{"formula": "AuLa3Rh", "sg": "No. 63", "xc": "PET-MAD-S 1.6 (machine-learned potential)", "bulk elastic modulus [GPa]": 46}